Calculated properties

vdW-DF-C09 run on Cu₂HgAl₂S₅ in No. 8 finished: calculated E_gap = 0.71 eV
r²SCAN run on cesium hexafluoroplatinate(IV) in No. 225, cell parameters taken from Cs₂NiF₆ finished: effective mass of electrons = 2.50 m0
BEEF-vdW run on BaScIrO₆ in No. 149 finished: formation energy from the elements = -1.97 eV atom⁻¹
LDA run on InAlPAs in No. 156 finished: B_0 = 72 GPa
PET-OMat-S (machine-learned potential) run on Pd₃Co₂ in No. 65 finished: isotropic shear modulus μ (Hill approximation) = 63.59 GPa, Young's modulus E in the Hill approximation = 168.9 GPa, Poisson's ratio (Hill) = 0.328, polycrystalline P-wave velocity = 4.855 km/s, S-wave velocity of the polycrystalline material = 2.456 km/s, elastic-constant Debye temperature T_D = 342.0 K
PET-OMAD-S (machine-learned potential) run on Hf₃Pd₅ in No. 123 finished: isotropic shear modulus μ (Hill approximation) = 48.04 GPa, Young's modulus E in the Hill approximation = 131.0 GPa, c11 = 191.2 GPa, c12 = 163.9 GPa, c13 = 117.4 GPa, c33 = 261.0 GPa
r2SCAN50 run on ZnIn₄P₄Se in No. 160, (0001) in-plane biaxial strain of +2.4% (remark: doubtful: the k-mesh, or the interpolation on it, may be too coarse) finished: calculated E_gap = 3.29 eV
HISS run on ZrTiSi in P4/nmm finished: calculated E_gap = 0.00 eV